Calculated properties

formula & case & functional & remark & electron-impact TICS at 100 eV [Å²] & electron-impact TICS at 200 eV [Å²] & electron-impact TICS at 500 eV [Å²] & electron-impact TICS at 1000 eV [Å²] \\
\hline
gaseous TiF4(NMe3) & name: tetrafluoro(trimethylamine)titanium & binary-encounter-Bethe (BEB) theory on G0W0 levels//ωB97X-D3(BJ) & not checked against measurements & 18.4 & 15.9 & 10.0 & 6.28 \\
gaseous Se(CF3) & name: (trifluoromethyl)selenium & binary-encounter-Bethe (BEB) theory on G0W0 levels//ωB97X-D3(BJ) & not checked against measurements & 8.63 & 7.41 & 4.68 & 2.93 \\
gaseous GeCl3(NCO) & name: trichloro(isocyanato)germane & binary-encounter-Bethe (BEB) theory on G0W0 levels//ωB97X-D3(BJ) & not checked against measurements & 16.3 & 12.9 & 7.58 & 4.59 \\
gaseous RuH2Cl2 & name: dichlorodihydridoruthenium & binary-encounter-Bethe (BEB) theory on G0W0 levels//ωB97X-D3(BJ) & not checked against measurements & 12.8 & 10.1 & 5.92 & 3.58 \\
gaseous Ga(OH)3 & name: trihydroxogallium & binary-encounter-Bethe (BEB) theory on G0W0 levels//ωB97X-D3(BJ) & not checked against measurements & 8.84 & 7.79 & 5.09 & 3.26 \\
gaseous AsCl2(OEt) & name: dichloro(ethoxy)arsine & binary-encounter-Bethe (BEB) theory on G0W0 levels//ωB97X-D3(BJ) & not checked against measurements & 17.2 & 13.5 & 7.81 & 4.70 \\
gaseous HfO(OH)2 & name: dihydroxooxohafnium & binary-encounter-Bethe (BEB) theory on G0W0 levels//ωB97X-D3(BJ) & not checked against measurements & 10.6 & 8.89 & 5.47 & 3.38 \\
gaseous PtO3 & name: platinum trioxide & binary-encounter-Bethe (BEB) theory on G0W0 levels//ωB97X-D3(BJ) & not checked against measurements & 9.39 & 8.16 & 5.17 & 3.24 \\
gaseous SiEt(OMe)3 & name: ethyltrimethoxysilane & binary-encounter-Bethe (BEB) theory on G0W0 levels//ωB97X-D3(BJ) & not checked against measurements & 22.7 & 18.4 & 11.0 & 6.68 \\
gaseous BH2Br & name: bromoborane & binary-encounter-Bethe (BEB) theory on G0W0 levels//ωB97X-D3(BJ) & not checked against measurements & 6.47 & 4.85 & 2.72 & 1.62 \\
gaseous Al(O)H & name: hydridooxoaluminium & binary-encounter-Bethe (BEB) theory on G0W0 levels//ωB97X-D3(BJ) & not checked against measurements & 5.49 & 4.31 & 2.52 & 1.52 \\
gaseous SnF3(NH2) & name: amidotrifluorotin & binary-encounter-Bethe (BEB) theory on G0W0 levels//ωB97X-D3(BJ) & not checked against measurements & 8.97 & 7.89 & 5.04 & 3.16 \\
gaseous ZnH(OSiMe3) & name: hydrido(trimethylsiloxo)zinc & binary-encounter-Bethe (BEB) theory on G0W0 levels//ωB97X-D3(BJ) & not checked against measurements & 17.4 & 14.2 & 8.72 & 5.43 \\
gaseous SnCl4(PMe3) & name: tetrachloro(trimethylphosphine)tin & binary-encounter-Bethe (BEB) theory on G0W0 levels//ωB97X-D3(BJ) & not checked against measurements & 29.1 & 22.2 & 12.6 & 7.52 \\
gaseous CHFBrI & name: bromofluoroiodomethane & binary-encounter-Bethe (BEB) theory on G0W0 levels//ωB97X-D3(BJ) & not checked against measurements & 11.8 & 9.18 & 5.32 & 3.21 \\
gaseous n-C4F9 & name: nonafluorobutyl radical & binary-encounter-Bethe (BEB) theory on G0W0 levels//ωB97X-D3(BJ) & not checked against measurements & 15.9 & 14.9 & 9.98 & 6.40 \\
gaseous SnCl4(NH3) & name: amminetetrachlorotin & binary-encounter-Bethe (BEB) theory on G0W0 levels//ωB97X-D3(BJ) & not checked against measurements & 19.4 & 14.9 & 8.47 & 5.06 \\
gaseous OsOCl4 & name: tetrachlorooxoosmium & binary-encounter-Bethe (BEB) theory on G0W0 levels//ωB97X-D3(BJ) & not checked against measurements & 19.3 & 15.2 & 8.90 & 5.38 \\
gaseous ZrClBr3 & name: tribromochlorozirconium & binary-encounter-Bethe (BEB) theory on G0W0 levels//ωB97X-D3(BJ) & not checked against measurements & 18.8 & 14.2 & 8.01 & 4.77 \\
gaseous RuCl2 & name: ruthenium dichloride & binary-encounter-Bethe (BEB) theory on G0W0 levels//ωB97X-D3(BJ) & not checked against measurements & 12.0 & 9.45 & 5.53 & 3.35 \\
gaseous SiHMe3 & name: trimethylsilane & binary-encounter-Bethe (BEB) theory on G0W0 levels//ωB97X-D3(BJ) & not checked against measurements & 12.9 & 9.92 & 5.66 & 3.39 \\
gaseous In(NCO)3 & name: tris(isocyanato)indium & binary-encounter-Bethe (BEB) theory on G0W0 levels//ωB97X-D3(BJ) & not checked against measurements & 17.1 & 14.8 & 9.32 & 5.83 \\
gaseous WEtCl5 & name: pentachloro(ethyl)tungsten & binary-encounter-Bethe (BEB) theory on G0W0 levels//ωB97X-D3(BJ) & not checked against measurements & 27.3 & 21.1 & 12.1 & 7.27 \\
gaseous CF2BrCF2Br & name: 1,2-dibromotetrafluoroethane & binary-encounter-Bethe (BEB) theory on G0W0 levels//ωB97X-D3(BJ) & not checked against measurements & 14.9 & 12.6 & 7.81 & 4.86 \\
gaseous ZrCl3(OtBu) & name: (tert-butoxo)trichlorozirconium & binary-encounter-Bethe (BEB) theory on G0W0 levels//ωB97X-D3(BJ) & not checked against measurements & 26.3 & 20.7 & 12.1 & 7.31 \\
gaseous ZnClBr & name: bromochlorozinc & binary-encounter-Bethe (BEB) theory on G0W0 levels//ωB97X-D3(BJ) & not checked against measurements & 9.87 & 7.96 & 4.90 & 3.07 \\
gaseous AsO2Br & name: bromodioxoarsenic & binary-encounter-Bethe (BEB) theory on G0W0 levels//ωB97X-D3(BJ) & not checked against measurements & 9.64 & 7.82 & 4.66 & 2.84 \\
gaseous GeCl2I2 & name: dichlorodiiodogermane & binary-encounter-Bethe (BEB) theory on G0W0 levels//ωB97X-D3(BJ) & not checked against measurements & 18.7 & 13.8 & 7.64 & 4.51 \\
gaseous BCl2(hfac) & name: dichloro(hexafluoroacetylacetonato)borane & binary-encounter-Bethe (BEB) theory on Hartree-Fock orbitals with an ωB97M-V threshold & not checked against measurements & 21.3 & 18.7 & 11.9 & 7.49 \\
gaseous AsH2(OMe) & name: methoxyarsine & binary-encounter-Bethe (BEB) theory on G0W0 levels//ωB97X-D3(BJ) & not checked against measurements & 9.13 & 7.18 & 4.18 & 2.53 \\
gaseous GeF3(NH2) & name: aminotrifluorogermane & binary-encounter-Bethe (BEB) theory on G0W0 levels//ωB97X-D3(BJ) & not checked against measurements & 8.43 & 7.48 & 4.81 & 3.03 \\